With rev-vdW-DF2, we obtain for half-Heusler ScPtSb a bulk modulus of 118 GPa.